Computed values

| compound | case | method | remark | solute segregation energy from the preferred site in bulk iridium (negative for binding) [eV] |
|---|---|---|---|---|
| grain-boundary diffusion of Si in the fcc Ir Σ5 (001) twist boundary | - | PBEsol | the same calculation in r2SCAN missed its lab check | -0.77 |
| migration of copper in the plane of the coincidence interface between Ir(111) and the Ti-terminated (111) face of TiN | matched at 16:13 surface cells, rotated by 13.9°, TiN strained by 0.8% and 0.8% | RPBE | the same calculation in r2SCAN missed its lab check; an idealized interface; metastable, as the host can rebuild around the defect | -0.24 |